Calculated properties

fluorinated monoclinic ZrO2(-111) surface at a F coverage of 18.0 nm⁻², reaction Zr* + F* + iPrOH(g) → Zr(OiPr)* + HF(g) at a top Zr atom (originally bonded to 6 F; already out on the surface, 6.4 Å from its lattice site), in a rebuilt form of the surface, 1.33 nm² cell by ωB97M-V//r2SCAN+rVV10 (remark: not checked against measurements; includes a rearrangement of the surface; the surface has many rebuilt forms, and lower ones may exist; the surface is metastable, as it has a lower form) → reaction energy for uptake of the ligand 0.00 eV
amorphous ZrF4, reaction Zr(NH3)* + NH3(g) → Zr(NH3)2* at a top Zr atom (originally bonded to 6 F), 1.39 nm² cell by rev-vdW-DF2//r2SCAN+rVV10 (remark: not checked against measurements; one site of one small amorphous model) → reaction energy for uptake of the ligand -1.22 eV
HfF4(100) + 1 HfF4 unit, reaction Hf(Me2amd)2* + F* + H(Me2amd)(g) → Hf(Me2amd)3* + HF(g) (Me2amd = N,N'-dimethylacetamidinate) at the added Hf atom (originally bonded to 6 F), 1.52 nm² cell by r2SCAN+rVV10 (remark: not checked against measurements; a state may be metastable) → reaction energy for uptake of the ligand 0.36 eV
α-AlF3(01-12) at its sixfold-coordinated site, reaction Al* + F* + H2(g) → AlH* + HF(g) at a top Al atom (originally bonded to 6 F), 1.92 nm² cell by ωB97M-V//r2SCAN+rVV10 (remark: not checked against measurements) → reaction energy for uptake of the ligand 1.85 eV